Formula; Space group; Theory; Volume [Å³/atom]
YMg2Si2; P4/mmm, No. 123; r²SCAN; 20.1
Cs4Ga2S5; P-1, No. 2; r²SCAN+rVV10; 32.1
Hf3CoRhCuAl3; P-6; r²SCAN; 16.1
Sc2Pd2GaAl3; Cm, No. 8; r²SCAN; 17.1
Sc6CAs2; P2_1/c, No. 14; r²SCAN; 19.5
C16H14Br2N2O2; P2_1/c, No. 14; r²SCAN+rVV10; 10.3
Ti2VSn; Ama2, No. 40; r²SCAN; 17.3
Y6As2PTe3; C2/m, No. 12; r²SCAN+rVV10; 26.4
Sr3In5; Cmcm; r²SCAN; 31.3
Sr8Cr3RuO16; I422, No. 97; r²SCAN+U; 13.2
Na2YScTe4; P2/m; r²SCAN+rVV10; 29.8
Sc2Pd3Zn2; C2/m, No. 12; r²SCAN; 16.6